First-principles data

formula; symmetry; case; functional; remark; result; experimental value
tetragonal AuCuIn4; P4/mmm; -; r2SCAN; -; density of states within about 0.4 eV of the Fermi level 0.337 states/eV per atom; -
hexagonal Ti2Sn; P6_3/mmc; Zn_Sn defect, 1 in 12; HSE06; -; density of states within about 0.4 eV of the Fermi level 0.476 states/eV per atom; -
monoclinic Sn3Si8C3; Cm; Ga_Sn defect (site 2 of 3), 1 in 9; PBEsol; doubtful: the cells may differ in a second way, such as a distortion that only some of them made, so their differences needn't come from the stated change; density of states within about 0.4 eV of the Fermi level 0.203 states/eV per atom; -
Co2CuAl2; R-3m; Ga substituting for Co, 1 in 14; SOGGA; -; "density of states within about 0.4 eV of the Fermi level 0.960 states/eV per atom; spin polarisation near the Fermi level -46.02 %; largest spin moment on one atom 1.217 μB"; -
tetragonal TiMnCu4Ga2; P4/mmm; Ta_Ti defect, 1 in 4; PBEsol; -; "density of states within about 0.4 eV of the Fermi level 0.381 states/eV per atom; spin polarisation near the Fermi level 6.26 %; net spin moment of the cell 15.41 μB; largest spin moment on one atom 3.526 μB"; -
tetragonal Hf3Fe2Cu; P4/mmm; Cu_Fe⁰ defect, 24-atom cell; PBEsol; -; "density of states within about 0.4 eV of the Fermi level 0.756 states/eV per atom; spin polarisation near the Fermi level 3.62 %; largest spin moment on one atom 0.296 μB"; -
tetragonal CeTeCl; P4/nmm; -; PBEsol; -; "density of states within about 0.4 eV of the Fermi level 2.461 states/eV per atom; spin polarisation near the Fermi level 88.56 %; largest spin moment on one atom 0.949 μB"; -
Zr6NbMoC8; C2/m; neutral Nb-on-Zr antisite (site 3 of 3), 48-atom cell; r2SCAN; -; density of states within about 0.4 eV of the Fermi level 0.240 states/eV per atom; -
Ti2SiAsTe2; -; As_Ti⁰ defect in a sheet, 24-atom cell; PBEsol; -; density of states within about 0.4 eV of the Fermi level 0.372 states/eV per atom; -
NbMoCo4; R-3m; neutral Co vacancy (site 1 of 3), 36-atom cell; HSE06; -; "density of states within about 0.4 eV of the Fermi level 0.518 states/eV per atom; spin polarisation near the Fermi level 6.91 %; net spin moment of the cell 47.9 μB; largest spin moment on one atom 2.133 μB"; -
δ-Pd2Al3; -; Ag_Pd defect, 5.56% Ag; r²SCAN+rVV10; -; density of states within about 0.4 eV of the Fermi level 0.221 states/eV per atom; -
Ni4Ga3Ge; R3; neutral N interstitial, 32-atom cell; r2SCAN; -; density of states within about 0.4 eV of the Fermi level 0.312 states/eV per atom; -
cubic Co2FeAl; Fm-3m; Cu_Co defect, 1 in 16; BEEF-vdW; -; "density of states within about 0.4 eV of the Fermi level 0.447 states/eV per atom; spin polarisation near the Fermi level -10.48 %; net spin moment of the cell 38.99 μB; largest spin moment on one atom 2.755 μB"; -
cubic Nb6AlGa; Pm-3; -; r2SCAN; -; "density of states within about 0.4 eV of the Fermi level 1.173 states/eV per atom; energy of mixing from Nb3Al and Nb3Ga in the Pm-3n structure -3.196 meV/atom"; -
tetragonal La9Ru4In5; I4/mmm; -; HSE06; -; density of states within about 0.4 eV of the Fermi level 0.535 states/eV per atom; -
CrPd3Au2; C2/m; -; r2SCAN; not the ground state; "density of states within about 0.4 eV of the Fermi level 0.688 states/eV per atom; spin polarisation near the Fermi level 50.08 %; largest spin moment on one atom 3.420 μB"; -
rhombohedral Hf2ZrNbN4; R-3m; Sc_Zr defect, 1 in 4; MS-PBEl; doubtful; density of states within about 0.4 eV of the Fermi level 0.342 states/eV per atom; -
hexagonal Sc5Si3; P6_3/mcm; Hf_Sc defect (8-fold site), 1 in 30; HISS; -; density of states within about 0.4 eV of the Fermi level 0.412 states/eV per atom; -
rhombohedral Y3Se2; R-3m; -; PBEsol; -; density of states within about 0.4 eV of the Fermi level 0.788 states/eV per atom; -
D019 Ti3Sn; P6_3/mmc; -; r²SCAN+D3(BJ); -; density of states within about 0.4 eV of the Fermi level 1.079 states/eV per atom; -
L12 FePt3; Pm-3m; -; r²SCAN+rVV10; not the ground state; "density of states within about 0.4 eV of the Fermi level 0.826 states/eV per atom; spin polarisation near the Fermi level -32.94 %; largest spin moment on one atom 3.517 μB"; ordered moment = 3.3 μB (for Fe)
monoclinic Ge4Bi3InTe10; Pm; V_Bi⁰ defect (site 3 of 3), 36-atom cell; LDA; -; density of states within about 0.4 eV of the Fermi level 0.370 states/eV per atom; -
trigonal Zr6CuTe2; P31m; -; PBEsol; -; density of states within about 0.4 eV of the Fermi level 0.706 states/eV per atom; -
tetragonal uranium nitride chloride; P4/nmm; Se_Cl defect, 25% Se; r2SCAN; doubtful: the cell isn't fully relaxed; "density of states within about 0.4 eV of the Fermi level 0.712 states/eV per atom; spin polarisation near the Fermi level 99.79 %; net spin moment of the cell 7 μB; largest spin moment on one atom 1.915 μB"; -